First-principles data

With PET-OMAD-S (machine-learned potential), we obtain for α-cristobalite-like carbon dioxide (P41212, No. 92) a frequency of the lowest Γ-point optical mode (negative values denote imaginary frequencies) of 167.6 1/cm.
With PET-OMat-S (machine-learned potential), we obtain for hexagonal LuCo3Ag2 (P6/mmm, No. 191) a frequency of the lowest Γ-point optical mode (negative values denote imaginary frequencies) of -48.78 1/cm.